compound  space group  functional  remark  magnetic moment [μB/atom]
Y2Mg3Sb4  P-3m1  DFT-r2SCAN  -  0.0
MoOs2Ir  Cmcm  DFT-PBE  -  0.0
Na2CaSb2  P42/mnm  r²SCAN+rVV10  -  0.0
WOs2B  Pnma  DFT-PBE  -  0.0
LiMn2Fe4S8  P-42m  DFT-r2SCAN  -  0.6
Heusler Pd2ZrIn  -  DFT-r2SCAN  -  0.0
Rb2LiFeMo3O12  Pnma  r²SCAN+U  -  0.0
V2O3H(OH)2  C2/m  DFT-r2SCAN  -  0.3
HfGa4  P4/mmm  DFT-PBE  -  0.0
ZrCo3Ni2  P6/mmm  DFT-PBE  -  0.7
Ba3Y2Fe3O12  P1  r²SCAN+U  -  0.0
NiOs3Si4  R3  DFT-r2SCAN  -  0.0
KCr2F6  C2/c  r²SCAN+U  -  0.0
RuB  P-6m2  DFT-PBE  -  0.0
KNa3AgF5  R3m  r²SCAN+U  -  0.0
TaV4N5  C2  DFT-r2SCAN  -  0.0
Mn2OS  Pmc21  DFT-PBE  -  0.0
Cs4AuSb  I4_1/amd  DFT-PBE  -  0.0
Ta7Te4  Amm2  r²SCAN+rVV10  -  0.0
BiPa4Te3  Im-3m  DFT-PBEsol  the magnetic order is undecided  0.3
Sr2NiIrO6  Fm-3m  DFT-r2SCAN  -  0.5
ReSCl  C2/m  DFT-PBE  -  0.0
Cr3O8  P-1  DFT-HSE06  -  0.0
Mn2Ge3O8  P6_3mc  r²SCAN+U+rVV10  -  0.0
LaFeGe3  I4mm  DFT-r2SCAN  -  0.2
NaBa2ReH6  Fm-3m  DFT-r2SCAN  -  0.0
Mn3BeAlSi4  Fdd2  DFT-PBE  -  0.0
TlCuZrSe3  Cmcm  DFT-HSE06  -  0.0
SrMgSi  P4/nmm  DFT-r2SCAN  -  0.0
MgMn3CoNi3  R-3m  DFT-r2SCAN  -  1.8
LiNi2CuB2  P6_222  DFT-PBEsol  -  0.0
PdPtS2  Pmmm  rev-vdW-DF2  -  0.0